With r²SCAN+rVV10, we obtain for a Br atom (bonded to Ga; one of 3 alike) of gaseous gallium tribromide (GaBr3) (isolated molecule) a bond length d(Br-Ga) of 2.25 Å.